Calculated properties

Calculations on CuPt-ordered In2PAs [R3m] (-1% biaxial strain in the (0001) plane) with GFN1-xTB (tight binding) yield an energy relative to the unstrained cell of 1.728 meV/atom and a mean in-plane stress, positive in tension of -1.007 GPa.
With GFN1-xTB (tight binding), we obtain for ordered Ge0.7Si0.3 [R3m] (+1.6% (10-10) biaxial strain) an energy relative to the unstrained cell of 5.017 meV/atom and a mean in-plane stress, positive in tension of 2.077 GPa.